Simulation summary

When the (211) surface of Nb3Sb2Te5 (I-43m) is calculated with r²SCAN+rVV10 (remark: may be polar), the surface energy σ is 1.10 J m⁻². We ran r²SCAN+rVV10 on the (121) surface of AgInSnSe4 (I-4) (remark: may be polar) and found that its surface energy σ is 0.59 J m⁻². When As2Cs2Ni (010) (Cmcm, No. 63) (non-spin-polarized) is calculated with r²SCAN, the surface energy σ is 0.17 J m⁻². When B8BiFe6O24Y (100) (P2, No. 3) is calculated with r²SCAN+U, the surface energy σ is 0.83 J m⁻². We ran r²SCAN on Pd5Te2 (20-1) (C2/m, No. 12) and found that its surface energy σ is 0.57 J m⁻². When the (010) surface of BaDyCuTe3 (Cmcm) is calculated with r²SCAN+rVV10, the surface energy σ is 0.61 J m⁻². We ran r²SCAN on Fe7O15Ti3 (103) (Cc, No. 9) (remark: may be polar) and found that its surface energy σ is 1.13 J m⁻². We ran r²SCAN on Pd2SiTm (201) (Pnma, No. 62) and found that its surface energy σ is 1.52 J m⁻². We ran r²SCAN on Sn2Te5 (001) (C2/m, No. 12) and found that its surface energy σ is 0.14 J m⁻². We ran r²SCAN on the (001) surface of BaPt5Si2 (Immm) and found that its surface energy σ is 1.09 J m⁻². We ran r²SCAN on Mn2Pd3 (011) (Cmmm, No. 65) and found that its surface energy σ is 1.77 J m⁻². When Cd2SiTe4 (100) (I-4, No. 82) is calculated with r²SCAN, the surface energy σ is 0.43 J m⁻².